First-principles data

- cubic TiC (space group Fm-3m, cubic), nitrogen diffusing interstitially, N_C at rest (C ejected), p(NH3) = p(H2) = 1 bar, infinite dilution, compound formation suppressed: RPBE + harmonic transition-state theory on rescaled r2SCAN geometries and vibrations (remark: not checked against measurements; the lowest interstitial has a host atom off its site, which may take a high barrier to reach; in the undisturbed crystal it would dissolve less, bind to vacancies much more strongly and perhaps move faster) log10 of the permeability in atoms/(m s) (100 °C) -41.3, log10 of the permeability in atoms/(m s) (400 °C) -12.3, log10 of the permeability in atoms/(m s) (800 °C) 1.3
- amorphous indium-zinc oxide (1:3 In:Zn), O atom (neighbours Zn at 1.89 Å (which has 4 O), In at 2.06 Å (4 O), In at 2.30 Å (6 O), Zn at 2.43 Å (5 O)), undefected host, quenched structure no. 7: DFT-r2SCAN (remark: not checked against measurements; a learned potential made the glass) initial-state O 1s binding-energy shift (relative to its element's mean in the defect-free film) 0.08 eV
- Si(SiH3)3-Br + HF2⁻ (Si-Br cleavage in water, cluster model of halogen-etched Si), microsolvated by 2 extra waters, 1 mol/L etchant, associative route: PBE0-D3(BJ)/SMD//B3LYP-D4 (remark: this method missed its lab check; the change with temperature is unreliable; rough, as its top isn't a saddle) log10 of the Eyring rate per bond in s⁻¹ (80 °C, 1 mol/L of etchant) 6.6
- gas-phase reaction Hf(N(CH3)2)3Cp + cyclo[CH2SiH2CH2SiH2] → Hf(CH2SiH2CH2SiH2(cyclo[CHCHCHCHCH]))(N(CH3)2)3, second reactant: a molecular model of a carbosilane ring of two Si; surface modeled: a low-k organosilicate: r2SCAN-D4//ωB97X-D3(BJ) (remark: not checked against measurements; another of the model's groups binds in the highest saddle, which may lie too low) activation enthalpy at 298 K (from separated reactants, singlet path) 184.6 kJ/mol
- wurtzite AlN (space group P63mc, hexagonal), C_N–Hf_Al, charge -1, spin 1/2, about Cs symmetry, nucleus: Al with 1 C at 1.90 Å and 3 N at 1.90 to 1.91 Å, 3.22 Å from the atom with the most spin: DFT-HSE06 (remark: the isotropic part lacks core polarization) principal ²⁷Al hyperfine value (smallest in size) 27.2 MHz, principal ²⁷Al hyperfine value (middle in size) 27.3 MHz, principal ²⁷Al hyperfine value (largest in size) 29.9 MHz
- α-cristobalite SiO2(101) with 4.9 single silanols per nm², band of the O-H stretch of hydrogen-bonded OH2 bonded to La (one mode per cell) at the reacting site after the step La-O-H* + Hf(NMe2)4 → La-O-Hf(NMe2)3* + HNMe2 (earlier: LaCp3 binds at O-H and loses Cp as CpH, then H2O replaces the grafted group's Cp with OH, releasing CpH (twice)), 1.6 nm² cell: r2SCAN+rVV10 (remark: other bonds also changed, which the equation doesn't show; the product may have lower forms) mean length of the stretching bonds 0.995 Å, Cartesian force constant between the bond's two atoms (along the bond) 35.7 eV/Å², hydrogen-bond length from H to O 1.72 Å
- bare, unpassivated (100) MgO, F atom (bonded to B, and to Mg of the surface; one of 2 alike) of intact adsorbed BF3, areal coverage of 0.71 per square nanometer: r2SCAN on r2SCAN+rVV10 geometries Bader charge of F (ground state) -0.86 e, Bader charge of F (with the core hole, counting its charge) -0.04 e, adsorbate's gain of Bader electrons with the core hole (which overstates the charge transfer) 0.13
- baddeleyite (ZrO2), point defect Ir_Zr, overall spin moment 2 μB when the defect charge is +1, 1 μB when it is 0: DFT-r2SCAN (remark: the spin is unsure; the host also self-traps holes; such barriers missed their lab check, and real ones can be far lower) classical capture barrier from the configuration-coordinate curves (hole capture at charge 0) 0.11 eV, Marcus capture barrier (hole capture at charge 0) 0.08 eV
- amorphous indium-gallium oxide (1:2 In:Ga), Ga atom (with a share of the trapped electrons; neighbours O at 1.87, 1.96 and 2.21 Å; nearest metal In at 2.68 Å; 1.25 Å from the defect) at an O vacancy (charge 0; the missing O was bonded to 1 In and 2 Ga; nearest metals Ga at 1.2 Å, In at 2.2 Å, Ga at 2.6 Å, Ga at 2.8 Å and Ga at 3.5 Å): r2SCAN ΔSCF (remark: not checked against measurements; a learned potential made the glass) core-level Ga 2p binding-energy shift (relative to its element's mean in the defect-free film) -0.48 eV
- surface reaction Mo(NH2)(PF3)3(ads) → Mo(NH2)(PF3)2(ads) + PF3(ads) on Mo/N-terminated β-Mo2N(001): harmonic transition-state theory on rev-vdW-DF2 (remark: this method missed its lab check on barriers; further bonds break past the saddle) log10 of the forward rate constant in s⁻¹ (200 °C) 1.4, log10 of the forward rate constant in s⁻¹ (300 °C) 3.3, log10 of the forward rate constant in s⁻¹ (400 °C) 4.6, log10 of the backward rate constant in s⁻¹ (300 °C, per site at unit coverages) 6.2
- InAl3As4 (space group P-43m), interstitial Cl, an ordered alloy, with the pure elements as reservoirs: rev-vdW-DF2 with HSE06 band edges (remark: a lower state may be missing; not checked against measurements) formation energy with Fermi level in mid gap 0.97 eV, most stable charge with Fermi level in mid gap -1 e
- H loss from SiH2Cl2* to give SiHCl2* and H* on the Si-terminated (10-12) facet of NbSi2 already carrying 16.3 F adatoms per nm², 1.53 nm² of surface per periodic cell: harmonic transition-state theory on RPBE//rev-vdW-DF2 (remark: the surface itself rearranges; the layer rearranges into a lower form than its reference; it may split as it lands; the layer has a lower arrangement that the search missed; counts from the reactant's rearranged layer; may include a further rebuilding of the surface; no saddle, and the path may rise further; the reactant is unbound in this method, so this means little) log10 of the forward rate constant in s⁻¹ (200 °C) -4.2, log10 of the forward rate constant in s⁻¹ (300 °C) -1.2, log10 of the forward rate constant in s⁻¹ (400 °C) 0.9
- monolayer ZrS2 on a polar monolayer of α-In2Se3-type In2Te3, 2×2 on √3×√3 cells, rotated by 30°, the polar layer strained to fit, the polar layer's dipole away from ZrS2, which lies on its sixfold side: rev-vdW-DF2 with spin-orbit coupling (remark: not checked against measurements; rough, as the gap is nearly or fully closed) valence band offset (ZrS2's edge minus the polar layer's) -1.017 eV, valence band edge of ZrS2 relative to the vacuum below the polar layer -5.437 eV, conduction band offset (ZrS2's edge minus the polar layer's) -0.282 eV, conduction band edge of ZrS2 relative to the vacuum below the polar layer -4.378 eV
- lanthanum-doped HfO2 in the polar Pca2_1 phase, La on 6.25% of cation sites with compensating V_O on 1.56% of O sites, film orientation (111), +3% biaxial strain, Hf30La2O63 simulation cell, one quasi-random structure: r2SCAN+rVV10 (remark: not checked against measurements) lattice constant a 5.333 Å, lattice constant b 5.114 Å, lattice constant c 5.134 Å
- amorphous indium-zinc oxide (2:1 In:Zn), O atom (bonded to 3 In and 1 Zn; 3.29 Å from the defect) at an O vacancy with one H 3.8 Å away (charge -1; as H on metal; the missing O was bonded to 3 In and 1 Zn; the metals nearest to the vacant site are Zn at 1.8 Å, In at 1.8 Å, In at 2.2 Å, Zn at 2.9 Å and In at 3.2 Å): DFT-r2SCAN (remark: such values missed their lab check; a learned potential made the glass; it may ionize in a larger cell; metals trap two of the electrons, and in HSE06 such forms are almost never as stable as charge +1) quadrupole coupling C_Q of ¹⁷O -1.02 MHz, field-gradient asymmetry η 0.71
- second intermediate in the aqueous cleavage of the Sn-O bond of SnF3-OSi(OH)3 (a cluster model of a silicate of Sn) by HF, 3 further explicit waters, etchant at 1 mol/L, a path on which the metal first binds the new group; at this point: with the bond whole and a new group other than water on the metal: ωB97M-V/SMD//B3LYP-D4 Sn-O Wiberg bond order (bond to the leaving group) 0.39, intrinsic atomic orbital charge on the central Sn 2.14 e, intrinsic atomic orbital charge on the leaving O -0.91 e
- N vacancy close to the SiO2/GaN interface for the two polar orientations of GaN, Ga-face GaN(0001)/SiO2, interface no. 1, 3.9 Å on the GaN side: HISS (remark: one site in one model; the same calculation in HSE06 missed its lab check) transition level above valence band of GaN (+3/+1) 0.90 eV, transition level above valence band of GaN (+1/0) 3.40 eV, transition level above valence band of GaN (0/-1) 3.40 eV
- SiH2CH3/CoSi2(111) (Si termination, CH2CHCH2 precoverage 6.3 nm⁻²), 1.12 nm² of surface per periodic cell: optB88-vdW//rev-vdW-DF2 (remark: the same calculation in rev-vdW-DF2 missed its lab check on clean surfaces; the surface itself rearranges; the layer rearranges into a higher form than its reference, and a lower one may exist; the search may have missed a lower arrangement of the layer) formation energy (against CH4(g), SiH4(g) and H2(g)) 0.48 eV, change in adsorption energy from the clean surface (positive if weaker) 1.06 eV
- wet-etch step in which HBr in water breaks the Al-N bond of the AlN cluster model AlCl2(H2O)-NH2, route starting with metal binding of the new group, in 1 M pre-associated etchant with 3 extra explicit solvent waters: ωB97M-V/C-PCM//B3LYP-D4 (remark: this method missed its lab check; includes the metal's uptake of water; the metal may hold too few waters) Gibbs energy of the reactant complex relative to the separated reactants (25 °C) -53.9 kJ/mol, Gibbs energy of the first transition state relative to the separated reactants (Al-Br forms, 25 °C) -18.2 kJ/mol, Gibbs energy of the intermediate relative to the separated reactants (with the bond whole and a new group other than water on the metal, 25 °C) -26.5 kJ/mol, Gibbs energy of the second transition state relative to the separated reactants (Al-N breaks and H transfer, 25 °C) 39.8 kJ/mol, Gibbs energy of the product complex relative to the separated reactants (25 °C) -17.7 kJ/mol
- gaseous RuO, name: ruthenium monoxide: binary-encounter-Bethe (BEB) theory on G0W0 levels//ωB97X-D3(BJ) (remark: not checked against measurements) electron-impact ionization rate coefficient (Maxwellian electrons, kT = 2 eV) 5.4e-16 m³/s, electron-impact ionization rate coefficient (Maxwellian electrons, kT = 3 eV) 3.3e-15 m³/s, electron-impact ionization rate coefficient (Maxwellian electrons, kT = 5 eV) 1.6e-14 m³/s, electron-impact ionization rate coefficient (Maxwellian electrons, kT = 10 eV) 6.9e-14 m³/s
- ZB GaAs, S_As–Si_Ga, charge 0, C3v symmetry, local vibrational mode: the 3rd highest of 3: DFT-r2SCAN (remark: may lie within the host's longitudinal optical band) harmonic wavenumber 299 cm-1, harmonic wavenumber (64-site cell, one k-point) 302 cm-1, harmonic wavenumber (³⁰Si in place of ²⁸Si at the defect's Si) 295 cm-1
- N2 adsorbed on Ru(0001) precovered with 5.9 CH3 per nm², 1.02 nm² cell: rev-vdW-DF2 (remark: this method missed its lab check on clean surfaces) adsorption energy (negative if bound) -0.92 eV, change in adsorption energy from the clean surface (positive if weaker) -0.18 eV
- interstitial Si near the interface of SiO2 on Si3N4, 2.4 Å into the amorphous Si3N4 from interface 1, bonded to 2 N + 1 O + 1 Si at charge +2, bonded to 2 N + 1 Si at charge -2: DFT-r2SCAN (remark: one site in one model; a metastable level in HSE06; the glass itself may hold the carrier; includes a wider rearrangement of the stack; the defect moves or rebonds away from this site; its depth differs with its charge; the same calculation in HSE06 missed its lab check) transition level above valence band of amorphous Si3N4 (-1/-2) 2.69 eV
- cubic ordered Ga0.875Al0.125As (space group F-43m, cubic), point defect Li_Ga, ordered alloy, 24g site, CN = 4 (As), mean bond 2.46 Å: DFT-HSE06 (remark: spin-orbit coupling matters here, and is left out; may be too deep) transition level above valence band (-1/-2) 0.37 eV, transition level below conduction band (-1/-2) 1.12 eV
- initially clean Mo(110) with 7.2 H atoms added per nm², recoil ejection of MoH from the surface, kick along the outward normal to the entire MoH group with the ligands it shares with neighbours, 10 Mo–Mo, 1 Mo–H and 2 H–Mo surface bonds, Mo 1.11 Å beneath the top atom, cell area 0.84 nm², 0 K: DFT-r2SCAN mean length of its Mo-Mo bonds to the surface (before the kick) 2.87 Å, length of its Mo-H bond to the surface (before the kick) 2.03 Å, mean length of its H-Mo bonds to the surface (before the kick) 1.98 Å, Mo-H bond length within the group (before the kick) 2.03 Å, total Bader charge of the group (before the kick) -0.23 e, Bader charge of the kicked Mo (before the kick) 0.20 e
- H/Ge(100)-(2×1) with H-Ge-Ge-H dimers, etch step (*Ge)2(*GeH)GeF + H2O(g) → (*Ge)2GeF(OH) + *GeH2 (H2O breaking the Ge-Ge dimer bond), computational cell spanning 1.28 nm² in the surface plane: RPBE//r2SCAN+rVV10 (remark: r2SCAN+rVV10 missed its lab check on barriers) activation barrier (from the adsorbed state) 1.15 eV
- hexagonal GaN, Ca_Ga–Ca_Ga, ground-state configuration in each charge state: DD-r2SCAN (remark: the pair may not be bound; not checked against measurements) relaxation volume (charge -2, Fermi level at the valence band top) 22.7 Å³, relaxation volume (charge -2, Fermi level at the conduction band bottom) 10.6 Å³, slope of the formation energy with tensile biaxial strain in the (001) plane (charge -2, Fermi level at the valence band top) -500 meV/%, slope of the formation energy with tensile strain under uniaxial stress along [100] (charge -2, Fermi level at the valence band top, minimum over orientations) -171 meV/%, slope of the formation energy with tensile strain under uniaxial stress along [100] (charge -2, Fermi level at the valence band top, maximum over orientations) -167 meV/%
- reaction HfNF* + H* → HfN* + HF* on Hf/N-terminated HfN(100): harmonic transition-state theory on RPBE//rev-vdW-DF2 (remark: freeing the products takes more than this barrier; a lower minimum lies just before the saddle; only an estimate, as no saddle converged; a reactant or product has no intact minimum) log10 of the forward rate constant in s⁻¹ (200 °C, per site at unit coverages) -15.5, log10 of the forward rate constant in s⁻¹ (300 °C, per site at unit coverages) -10.5, log10 of the forward rate constant in s⁻¹ (400 °C, per site at unit coverages) -6.9
- amorphous In-Ga-Zn-O (In:Ga:Zn = 3:2:1), O atom (bonded to 1 In and 2 Ga; 3.20 Å from the defect) at an O vacancy (charge +2; the missing O was bonded to 1 In and 2 Ga; nearest metals In at 1.9 Å, Ga at 2.2 Å, Ga at 2.7 Å, Ga at 3.4 Å and Ga at 3.5 Å): HSE06 on r2SCAN geometries (remark: such values missed their lab check; a learned potential made the glass; includes a lasting rearrangement of the glass) quadrupole coupling C_Q of ¹⁷O 5.37 MHz
- surface step MeCp* → cyclo[C(CH2)CHCHCHCH]* + H* on Ir(100): rev-vdW-DF2 C-H distance in the transition state (breaking bond) 1.31 Å, magnitude of the transition state's imaginary frequency (rigid slab) 232 cm-1, net Bader charge on the adsorbate in the transition state -0.05 e, zero-point correction to the forward barrier -0.11 eV
- Sn diffusion along the coincidence interface between Rh (111) and the O-terminated (0001) face of α-quartz SiO2, surface cell ratio 13:4, misorientation 13.9°, ε1 = -1.5% and ε2 = -1.5% in SiO2: RPBE (remark: the same calculation in r2SCAN missed its lab check; an idealized interface) migration barrier of the pair of substitutional Sn and a vacancy on Rh sites (along [-101]) 2.23 eV, migration barrier of the pair of substitutional Sn and a vacancy on Rh sites (along [1-21]) 2.23 eV
- amorphous In-Ga-Zn-O (In:Ga:Zn = 1:1:4), Zn atom (bonded to 4 O; 3.55 Å from the defect) at an O vacancy (charge +2; the missing O was bonded to 1 In and 3 Zn; nearest metals Zn at 1.8 Å, Zn at 2.0 Å, Zn at 2.2 Å, In at 2.4 Å and Ga at 3.5 Å): LAK on r2SCAN geometries (remark: such values missed their lab check; a learned potential made the glass) quadrupole coupling C_Q of ⁶⁷Zn 17.5 MHz